{"compound": "α-cristobalite SiO2(101) with a single-silanol density of 4.9 nm⁻²", "system": "gain peak (mostly the symmetric O-C stretch of CH bonded to two O) in the infrared difference spectrum (after less before, reacting groups only, field normal to the surface, 20 cm-1 line width) of the step O-Ru(C5H5)* + HCOOH → O-Ru(O2CH)* + CpH (earlier: RuCp2 binds at O-H and loses Cp as CpH), 1.6 nm² cell", "method": "r2SCAN+rVV10", "remark": "not checked against measurements; the product may have lower forms", "integrated absorption intensity A gained per cell, as for one IR line of equal height [km/mol]": 14}